With HSE12s, we obtain for hexagonal PtAg₅ [P6̄2m] a computed band gap of 0.00 eV.

Calculations on a (001) slab of Ir₂Ni (approximately 12 Å thick, {110} in cubic notation, with palladium replacing the outermost iridium) with DFT-HSE06 yield a computed band gap of 0.00 eV.